DFT results

Formula, Symmetry, Method, Result
orthorhombic AgCoPdO₄, Imma, r2SCAN+U, electron effective mass along the a axis 0.70 m₀; electron effective mass along c 0.84 m₀; electron effective mass along the b axis 0.93 m₀
ScTa2Ru5B2, Cmmm, r2SCAN, ε2^inter(0.5 eV) 18; ε2^inter(0.75 eV) 9.4; ε2^inter(1 eV) 12; ε2^inter(1.25 eV) 15; ε2^inter(1.5 eV) 19; ε2^inter(2 eV) 27
CsCl-type TmMg, -, r2SCAN, free-carrier plasma frequency 4.66 eV; rms electron group velocity at EF 4.47 ×10⁵ m/s; interconnect figure of merit ρλ 11.3 ×10⁻¹⁶ Ω m²
Rb2BeBr4, P21/m, r2SCAN+rVV10 shifted to the HSE06 gap, direct absorption onset at α = 1 μm⁻¹ 5.95 eV; theoretical onset energy in excess of the band gap Eg 0.23 eV; direct absorption onset at α = 10 μm⁻¹ 6.80 eV; α_direct at λ = 589 nm 0.00 per μm; theoretical maximum power conversion efficiency of a 0.5 μm thick solar cell from direct absorption 0.0 %
triclinic C₈H₉I₃O₂Te, P-1, r2SCAN+rVV10 shifted to the HSE06 gap, refractive index extrapolated to infinite wavelength 2.28; ε_inf 5.19; n at 589 nm 2.73; Δn(λ → ∞) 0.699; birefringence at 589 nm 1.370; direct absorption onset at α = 1 μm⁻¹ 2.37 eV
hexagonal V₂MoB₆, P6/mmm, r2SCAN, magnitude of the Mo quadrupole coupling constant 2.46 MHz; highest Mo NQR frequency 0.739 MHz; zz component of the B electric-field-gradient tensor in its principal axis system 0.27 ×10²¹ V/m²; EFG asymmetry parameter η at the B site 0.62; magnitude of the B quadrupole coupling constant 0.270 MHz; highest B NQR frequency 0.143 MHz
monoclinic C₃H₆N₇NaO₂, C2/c, r2SCAN+rVV10, hole effective mass along the c axis 1.6 m₀
monoclinic Rb₂NaTiBr₆, C2/m, r2SCAN+U+rVV10, dNN(Ti–Br) 2.57 Å; dNN(Na–Br) 2.83 Å; dNN(Rb–Br) 3.48 Å
Pd3BiTe, P2/m, r2SCAN, volume-normalised absorption cross-section of a small spherical particle in water over 400–700 nm 23 μm²/μm³; volume-normalised absorption cross-section of a small spherical particle in water over 700–1350 nm 6.4 μm²/μm³
tetragonal ScMg₄Pt₅, P4/mmm, r2SCAN, dNN(Mg–Pt) 2.72 Å; dNN(Sc–Pt) 2.78 Å
orthorhombic Sc₃Pd₄Ge₄, Immm, r2SCAN, cell volume per atom 17.1 Å³ per atom
triclinic Sr₄Pt₉Al₂₄, P-1, r2SCAN, free-carrier plasma frequency 3.17 eV; rms electron group velocity at EF 4.83 ×10⁵ m/s; interconnect figure of merit ρλ 26.0 ×10⁻¹⁶ Ω m²; min. plasma freq. 1.58 eV; maximum plasma frequency 3.83 eV; resistivity–mean free path product along the best axis 18.7 ×10⁻¹⁶ Ω m²
YCuAl2, Cmcm, r2SCAN, zz component of the Y electric-field-gradient tensor in its principal axis system 3.64 ×10²¹ V/m²; EFG asymmetry parameter η at the Y site 0.33; zz component of the Cu electric-field-gradient tensor in its principal axis system 1.23 ×10²¹ V/m²; EFG asymmetry parameter η at the Cu site 0.60; magnitude of the Cu quadrupole coupling constant 6.54 MHz; highest Cu NQR frequency 3.46 MHz
orthorhombic Tb₄GaSbS₉, Aea2, r2SCAN, splitting of the top two valence bands 0.00 eV
rhombohedral Zr₄WC₅, R-3m, r2SCAN, N_4d(EF) of Zr in states/(eV·Zr atom) 0.13; N_5d(EF) of W in states/(eV·W atom) 0.93; N_2p(EF) of C in states/(eV·C atom) 0.17
Ca3Ag6Sn5, Immm, r2SCAN, dNN(Ag–Sn) 2.77 Å; dNN(Ca–Ag) 3.28 Å
TiNb2AlB8, P6/mmm, r2SCAN, bulk resistivity times mean free path along the axis where the product is largest 14.8 ×10⁻¹⁶ Ω m²
orthorhombic C₄H₃N₃O₄Zn, Pca2₁, r2SCAN+rVV10, distance to the convex hull 388 meV/atom; cohesive energy 4.78 eV atom⁻¹; volumetric mass density 2.18 g/cc
hexagonal EuAu₃(CN)₆·3H₂O, P6₃/mcm, r2SCAN+rVV10, magnetisation μ0M 0.22 T; degree of spin polarisation at the Fermi energy 67 %
monoclinic SrY₅Se₆, C2/m, r2SCAN+rVV10, ε2^inter(0.5 eV) 50; ε2^inter(0.75 eV) 10; ε2^inter(1 eV) 4.0; ε2^inter(1.25 eV) 2.4; ε2^inter(1.5 eV) 1.8; ε2^inter(2 eV) 1.3
tetragonal BaEu₂PtO₅, P-4b2, r2SCAN, avg. Bader charge (Ba) 1.55 e; avg. Bader charge (Eu) 1.96 e; avg. Bader charge (Pt) 0.80 e; avg. Bader charge (O) -1.26 e
HfCrIn5, P4/mmm, r2SCAN, elastic constant C11 109 GPa; elastic constant C12 31.7 GPa; elastic constant C13 64.9 GPa; elastic constant C33 95.6 GPa; elastic constant C44 34.7 GPa; elastic constant C66 25.9 GPa
IrSiS, P21, r2SCAN + spin-orbit coupling, spin-orbit-induced spin splitting in the valence band 56 meV; conduction-band spin splitting 46 meV; conduction-band spin-splitting constant α 0.35 eV Å
monoclinic TiC₂N₆H₁₂F₆, C2/m, r2SCAN+rVV10 shifted to the HSE06 gap, index of refraction at 589 nm for light polarized perpendicular to the ab-plane 1.46; refractive index for 589 nm light polarised parallel to the a-axis 1.60; b-axis refractive index at 589 nm 1.60